compound; symmetry; system; theory; avg. 1NN radial relaxation around the defect (+ outward, − inward) [angstrom]
V3FeGaSe8; R3m, #160; neutral Fe-on-vanadium antisite, periodic cell with 26 atoms; r²SCAN; 0.027